Calculated properties

BEEF-vdW predicts that HfWN in P4/nmm, tetragonal has a compression modulus of 268 GPa.

DFT-r2SCAN predicts that V₃Nb₂Al in P4/mmm, tetragonal has a compression modulus of 167 GPa.